Calculated properties

Crystal  Case  Functional  Remark  Result
a-InGaZnO (In:Ga:Zn = 2:1:3)  O atom (bonded to 1 In, 1 Ga and 2 Zn at 1.85 to 2.38 Å), quenched sample no. 2, free of defects  LAK on r2SCAN geometries  such values missed their lab check; a learned potential made the glass; the sign means little, as η is near 1  quadrupole coupling C_Q of ¹⁷O -3.27 MHz
InGaZnO4 in the amorphous state  O atom (bonded to 2 Ga and 1 Zn at 1.82 to 1.98 Å), quenched sample no. 2, free of defects  HSE06 on r2SCAN geometries  such values missed their lab check; a learned potential made the glass  quadrupole coupling C_Q of ¹⁷O 4.92 MHz
amorphous GaZnO_x (Ga/Zn = 1/2)  O atom (bonded to 1 Ga and 2 Zn; 3.99 Å from the defect) at interstitial H (charge +1; as a hydroxyl; nearest metals Zn at 2.3 Å, Ga at 2.4 Å, Ga at 2.8 Å, Zn at 3.0 Å and Zn at 3.1 Å)  r²SCAN  such values missed their lab check; a learned potential made the glass; includes a lasting rearrangement of the glass  quadrupole coupling C_Q of ¹⁷O 5.06 MHz; field-gradient asymmetry η 0.36
Ga2O3 in the amorphous state  O atom (bonded to 3 Ga; 3.48 Å from the defect) at an O vacancy (charge +2; the missing O was bonded to 3 Ga; nearest metals Ga at 2.2 Å, Ga at 2.3 Å, Ga at 2.7 Å, Ga at 3.3 Å and Ga at 3.8 Å)  r²SCAN  such values missed their lab check; a learned potential made the glass  quadrupole coupling C_Q of ¹⁷O 5.08 MHz; field-gradient asymmetry η 0.29
amorphous In-Ga-Zn oxide (In:Ga:Zn = 4:1:1)  O atom (bonded to 2 In and 1 Ga; 2.86 Å from the defect) at an O vacancy (charge +2; the missing O was bonded to 3 In and 1 Ga; nearest metals In at 2.2 Å, In at 2.3 Å, In at 2.4 Å, Ga at 2.4 Å and In at 3.1 Å)  LAK on r2SCAN geometries  such values missed their lab check; a learned potential made the glass  quadrupole coupling C_Q of ¹⁷O 4.04 MHz
a-InGaZnO (In:Ga:Zn = 2:2:1)  O atom (bonded to 1 In, 1 Ga and 1 Zn; 3.05 Å from the defect) at interstitial H (charge +1; as a hydroxyl; nearest metals In at 2.6 Å, In at 2.8 Å, In at 2.9 Å, In at 3.0 Å and Ga at 3.1 Å)  r²SCAN  such values missed their lab check; a learned potential made the glass; the sign means little, as η is near 1  quadrupole coupling C_Q of ¹⁷O -4.59 MHz; field-gradient asymmetry η 0.92
amorphous Ga-Zn oxide (Ga:Zn = 1:1)  O atom (bonded to 3 Ga; 3.58 Å from the defect) at interstitial H (charge +1; as a hydroxyl; nearest metals Ga at 2.4 Å, Ga at 2.4 Å, Ga at 2.9 Å, Ga at 3.1 Å and Ga at 3.7 Å)  r²SCAN  such values missed their lab check; a learned potential made the glass  quadrupole coupling C_Q of ¹⁷O 5.44 MHz; field-gradient asymmetry η 0.60
amorphous GaZnO_x (Ga/Zn = 1/5)  O atom (bonded to 1 Ga and 2 Zn; 4.00 Å from the defect) at interstitial H (charge +1; as a hydroxyl; nearest metals Zn at 2.4 Å, Zn at 2.6 Å, Zn at 2.6 Å, Zn at 3.0 Å and Ga at 3.0 Å)  r²SCAN  such values missed their lab check; a learned potential made the glass  quadrupole coupling C_Q of ¹⁷O 3.73 MHz; field-gradient asymmetry η 0.89
amorphous In-Ga-Zn oxide (In:Ga:Zn = 2:1:1)  O atom (bonded to 1 In and 2 Ga; 2.75 Å from the defect) at interstitial H (charge +1; as a hydroxyl; nearest metals Zn at 2.3 Å, Zn at 2.3 Å, In at 2.6 Å, Ga at 2.8 Å and In at 3.0 Å)  LAK on r2SCAN geometries  such values missed their lab check; a learned potential made the glass  quadrupole coupling C_Q of ¹⁷O 3.68 MHz
amorphous InGaO_x (In/Ga = 1/1)  O atom (bonded to 2 In and 1 Ga; 3.18 Å from the defect) at an O vacancy (charge +2; the missing O was bonded to 3 In and 1 Ga; nearest metals Ga at 2.0 Å, In at 2.3 Å, In at 2.5 Å, In at 2.7 Å and In at 3.3 Å)  HSE06 on r2SCAN geometries  such values missed their lab check; a learned potential made the glass  quadrupole coupling C_Q of ¹⁷O 6.10 MHz
amorphous InZnO_x (In/Zn = 2/1)  O atom (bonded to 3 In and 1 Zn at 1.94 to 2.26 Å), quenched sample no. 1, free of defects  LAK on r2SCAN geometries  such values missed their lab check; a learned potential made the glass  quadrupole coupling C_Q of ¹⁷O 2.59 MHz
a-InGaZnO (In:Ga:Zn = 3:2:1)  O atom (bonded to 3 In; to 4 In without the defect; 2.36 Å from the defect) at an O vacancy holding two H (charge +2; as one H on metal and a hydroxyl; the missing O was bonded to 2 In and 1 Zn; nearest metals In at 1.9 Å, Zn at 2.3 Å, In at 2.6 Å, Ga at 2.9 Å and Ga at 3.3 Å)  LAK on r2SCAN geometries  such values missed their lab check; a learned potential made the glass  quadrupole coupling C_Q of ¹⁷O 4.04 MHz
a-InGaZnO (In:Ga:Zn = 1:1:4)  O atom (bonded to 2 In and 1 Ga; 3.28 Å from the defect) at an O vacancy (charge +2; the missing O was bonded to 2 In and 2 Zn; nearest metals Zn at 2.4 Å, In at 2.4 Å, In at 2.4 Å, Zn at 2.9 Å and Zn at 3.4 Å)  r²SCAN  such values missed their lab check; a learned potential made the glass  quadrupole coupling C_Q of ¹⁷O 4.61 MHz; field-gradient asymmetry η 0.49
a-InGaZnO (In:Ga:Zn = 1:4:1)  O atom (bonded to 2 Ga and 1 Zn at 1.79 to 1.95 Å), quenched sample no. 2, free of defects  r²SCAN  such values missed their lab check; a learned potential made the glass  quadrupole coupling C_Q of ¹⁷O 4.67 MHz; field-gradient asymmetry η 0.58
a-InGaZnO (In:Ga:Zn = 1:1:2)  O atom (bonded to 1 In and 2 Ga; 2.92 Å from the defect) at an O vacancy (charge 0; the missing O was bonded to 1 Ga and 2 Zn; nearest metals Ga at 1.5 Å, Zn at 1.6 Å, Zn at 2.0 Å, Zn at 3.5 Å and Zn at 3.6 Å)  LAK on r2SCAN geometries  such values missed their lab check; a learned potential made the glass  quadrupole coupling C_Q of ¹⁷O 5.70 MHz
amorphous InZnO_x (In/Zn = 1/1)  O atom (bonded to 3 In and 1 Zn; 2.71 Å from the defect) at an O vacancy holding one H (charge +1; as H on metal; the missing O was bonded to 3 In and 1 Zn; nearest metals In at 2.0 Å, In at 2.3 Å, In at 2.5 Å, Zn at 2.6 Å and Zn at 2.6 Å)  LAK on r2SCAN geometries  such values missed their lab check; a learned potential made the glass  quadrupole coupling C_Q of ¹⁷O 3.00 MHz